Within HSE06 on r2SCAN geometries, a Zn atom (neighbours O at 1.85, 1.86 and 2.04 Å; nearest metal Ga at 2.94 Å; 2.52 Å from the defect) at an O vacancy (charge +2; the missing O was bonded to 2 In, 1 Ga and 1 Zn; nearest metals Zn at 2.5 Å, In at 2.5 Å, Ga at 2.7 Å, In at 2.8 Å and Zn at 3.1 Å) in InGaZnO₄ in the amorphous phase (remark: such values missed their lab check; a learned potential made the glass) is found to have a ⁶⁷Zn quadrupolar coupling constant C_Q of 49.6 MHz and an EFG asymmetry parameter η of 0.88.